Computed values

We ran DFT-r2SCAN on P$_{2}$Pd$_{8}$Sb in C2/m and found that its plasma frequency is 4.06 eV, its root mean square (RMS) electron velocity on the Fermi surface is 5.53 ×10⁵ m/s, its ρλ is 17.5 ×10⁻¹⁶ Ω m², its min. plasma freq. is 3.71 eV, its largest intraband plasma frequency is 4.37 eV and its ρλ product along the best axis is 16.3 ×10⁻¹⁶ Ω m². When Al$_{4}$Y$_{3}$Zn$_{2}$ in C2/m is calculated with DFT-r2SCAN, the mean Bader basin volume V$_{Bader}$ of Y is 16.7 Å^3, the mean Bader basin volume V$_{Bader}$ of Zn is 25.1 Å^3 and the mean Bader basin volume V$_{Bader}$ of Al is 21.6 Å^3. We ran r2SCAN+rVV10 on Rb$_{2}$Te$_{2}$Zn in Ibam and found that its mean Bader basin volume V$_{Bader}$ of Rb is 31.1 Å^3, its mean Bader basin volume V$_{Bader}$ of Zn is 16.0 Å^3 and its mean Bader basin volume V$_{Bader}$ of Te is 55.3 Å^3. We ran r2SCAN+rVV10 on Fr2ZnS2 in Ibam and found that its E above hull is 0.0 meV per atom, its ρ is 5.82 g cm⁻³ and its SOC-corrected formation energy is -1.232 eV per atom.